AgIn2AsS2 [I-4m2] by SevenNet-0 (machine-learned potential) → K0 46 GPa
Ag2Zn2TeO6 [#12] by r²SCAN → K0 77 GPa